First-principles data

With HSE06-D3(BJ)//r2SCAN+rVV10, we obtain for the reaction Sc* + 3 F* + 2 NH3(g) → Sc vacancy + ScF3(NH3)2(g) at a top Sc atom (originally bonded to 5 F) on ScF₃(100) at its fivefold site (1.62 nm² surface cell) (remark: not checked against measurements; the vacancy's form may be peculiar to r2SCAN+rVV10) a ΔE_rxn per atom removed (overall reaction) of 3.33 eV.
Calculations on bis(ethylcyclopentadienyl)ruthenium adsorbed on a full inhibitor layer of bis(dimethylamino)dimethylsilane (bound by SiMe2(NMe2)2 + H* → SiC4H12N* + C2H7N; 2.3 per nm²) on hydroxylated (-111) surface of monoclinic ZrO₂, with 4.5 bridging OH groups per nm² (10 Pa gas pressure, 1.33 nm² cell) with transition-state theory on ωB97M-V//r2SCAN+rVV10 (remark: not checked against measurements; the reference layer relaxed to a lower form; with estimated vibrations) yield a log10(θ) at adsorption-desorption equilibrium for the intact molecule, 250 °C, reactions ignored of -8.8.
With transition-state theory on r2SCAN-D4//PBE0-D3(BJ), we obtain for the gas-phase reaction Y(MeCp)3 + H2O → Y(MeCp)2(OH) + MeCpH (remark: not checked against measurements; the saddle lies below the separated products; the barrier from the reactants' complex may be much higher) a log10 of the reaction frequency per molecule (s⁻¹) in 100 Pa of co-reactant at 200 °C of 4.2, a log10 of the reaction frequency per molecule (s⁻¹) in 100 Pa of co-reactant at 300 °C of 4.0 and a log10 of the reaction frequency per molecule (s⁻¹) in 100 Pa of co-reactant at 400 °C of 3.8.
Calculations on one H2 molecule in borosilicate glass with a 4:15 molar ratio of boron to silicon (model composition Si₃₀B₈O₇₂) with PBE0-D3(BJ) on r2SCAN+rVV10 geometries (remark: not checked against measurements; the glass is a bond-switching model; in some cells one of the path's saddles is unconfirmed, so the barrier may be too low) yield a median permeation barrier over 5 cells (highest point on the lowest-barrier path through the glass, relative to the free gas) of 0.34 eV and a median of ETS − E_min for diffusion over 5 cells (TS: highest point of the easiest path through the glass, min: lowest-energy site) of 0.49 eV.
Calculations on Ag2 Mg1 Zn1 (space group Fm-3m) with r2SCAN with spin–orbit coupling + Boltzmann transport (remark: the same calculation in r2SCAN missed its lab check) yield a ρph(295 K) of 4.81 uOhm cm, a ρph(373 K) of 6.13 uOhm cm and a ρph(673 K) of 11.2 uOhm cm.
With rev-vdW-DF2, we obtain for the band of the Si-O stretch of OH bonded to Si (mixed with the motion of the slab's own bonds; one mode per cell) at the reacting site before the step O-H* + HfCl4 → O-HfCl3* + HCl on dehydrated a-SiO₂ with 1.4 free OH groups per nm² and strained, exposed Si atoms (cell area 1.5 nm²) (remark: such values missed their lab check in r2SCAN+rVV10; one small patch, and a learned potential made the glass) a harmonic wavenumber of 926 cm⁻¹.
Calculations on a Zr atom (bonded to 3 N and 5 C, and to Si of the surface) of intact adsorbed ZrCp(NMe2)3 on p(2×2) asymmetric-dimer reconstruction of clean Si(100) (at a coverage of 0.85/nm²) with r2SCAN ΔSCF on r2SCAN+rVV10 geometries (remark: not checked against measurements; partly dissociated, with a bond stretched by over 18%; less sure for a transition metal in a compound) yield an initial-state part of the Zr 3d5/2 shift (relative to Zr bonded to 3 N and 5 C in gaseous ZrCp(NMe2)3) of 3.04 eV.
With PBE0-D3(BJ)//ωB97X-D3(BJ), we obtain for gaseous Co(NH2)⁻ (quartet, anion of: amidocobalt) (remark: the doublet is spin-contaminated, so the true gap may differ much) an Eel(doublet) − Eel(quartet) of 0.49 eV.
With DFT (PBEsol), we obtain for the Ti vacancy on Si/Ti-terminated FeB-type TiSi(001) (ideal cut, lowest-energy termination) (remark: the same calculation in r2SCAN missed its lab check on pure metals' adatoms; a lower path may exist; this ideal face wouldn't be stable in equilibrium) a migration energy Em for motion across [010] of 2.79 eV and an Arrhenius activation energy for diffusion (formation + migration) at right angles to [010], stoichiometric material at 300 °C of 3.65 eV.
Calculations on Sn at the Cu/β-Si₃N₄ coincidence phase boundary, (111) plane of Cu against (0001) plane of β-Si₃N₄ (areal solute density 1/0.50 nm⁻², commensurate 9:1 surface cells, θ = 0°, ε(Si₃N₄) = -0.3%, -0.3%) with r2SCAN meta-GGA (remark: not checked against measurements; an idealized interface, with no sites tried inside the Si3N4) yield an E_seg,min (from a bulk Cu substitutional site, negative if bound) of -0.43 eV.
With LAK on r2SCAN geometries, we obtain for a Zn atom (bonded to 4 O; 3.17 Å from the defect) at an O vacancy (charge 0; the missing O was bonded to 2 In and 2 Zn; nearest metals Zn at 1.7 Å, In at 1.9 Å, In at 2.1 Å, Zn at 2.6 Å and Zn at 3.2 Å) in amorphous InGaZnO4 (cooled at 270 K/ps) (remark: such values missed their lab check; a learned potential made the glass) a C_Q(⁶⁷Zn) of 32.9 MHz.
Calculations on a Cl atom (in AlCl2; bonded to Al) of the adsorbed product of the step AlCl3 → AlCl2* + Cl* on clean Rh(111) (at a coverage of 1.01/nm²) with PBEsol ΔSCF on r2SCAN+rVV10 geometries (remark: its lab check passed, but had no case like this; the product may have lower forms) yield a binding energy of the Cl 2p3/2 photoemission line (zero at the Fermi level, calibrated using one measured line) of 198.32 eV.
With r2SCAN + Landauer transport, we obtain for the (30-32)[1-210] symmetric tilt grain boundary in AlB2-type TiB2 (remark: this method missed its lab check on pure metals' clean boundaries) an area-normalized resistance of 2.91 fΩ m², a ⟨R⟩, average electron reflection probability of 49.7 % and an area-normalised Landauer conductance, G/A of 0.1707 ×10¹⁵ S/m².
Calculations on the reaction Al(CH3CH(CH2)CH3)2(Me-amd)* → Al(CH3CH(CH2)CH3)(Me-amd)* + CH3CH(CH2)CH3* on Al-terminated RuAl(100) (Me-amd: N,N'-dimethylacetamidinate) with r2SCAN+rVV10//rev-vdW-DF2 (remark: this method puts whole depositions too far uphill) yield a reaction energy with each species adsorbed separately of 0.12 eV.
Calculations on the gas-phase reaction SiCl4 + H2O → SiCl3(OH) + HCl with PBE0-D3(BJ) (remark: not checked against measurements; the barrier from the reactants' complex may be much higher) yield a one-step barrier height in enthalpy at 298 K with respect to the free reactants of 81.1 kJ/mol and a single-step activation entropy from isolated reactants at T = 298 K, p = 1 bar of -135 J/(mol K).
With harmonic transition-state theory on rev-vdW-DF2, we obtain for the reaction Ir(acac)* → Ir* + acac* on Al/Ir-terminated IrAl(110) (acac: acetylacetonate) (remark: this method missed its lab check on barriers; the saddle is mainly another motion than the bond's breaking) a 200 °C forward rate constant, log10(k/s⁻¹) of 1.4, a 300 °C forward rate constant, log10(k/s⁻¹) of 3.4, a 400 °C forward rate constant, log10(k/s⁻¹) of 4.8 and a log10(k_rev/s⁻¹) at 300 °C, per site at unit coverages of 4.4.